Q: What does LAK with a full core hole on r2SCAN geometries give for an O atom (neighbours Ga at 1.94 Å (which has 5 O), In at 2.08 Å (6 O), Zn at 2.12 Å (5 O), In at 2.39 Å (6 O); 2.18 Å from the defect) at an O vacancy (charge +2; the missing O was bonded to 1 In and 3 Zn; nearest metals Zn at 2.0 Å, Zn at 2.1 Å, In at 2.3 Å, Zn at 2.6 Å and In at 3.2 Å) in non-crystalline InGaZnO$_{4}$ (1 eV broadening, energy scale calibrated to ZnO's measured peak) (remark: such values missed their lab check; a learned potential made the glass)?
A: The O K-edge absorption threshold (taken at a cross-section of 0.25 Mb) is 531.52 eV, the center of gravity of the O K-edge absorption from 528 to 548 eV is 538.66 eV, the O K-edge XANES peak energy (peak 1 of 4) is 532.6 eV, the energy of the 2nd of 4 peaks in the O K-edge XANES is 533.9 eV, the O K-edge XAS peak energy E$_{peak}$ (3rd of 4) is 538.7 eV and the O K-edge XAS peak position (4th of 4 peaks) is 541.5 eV.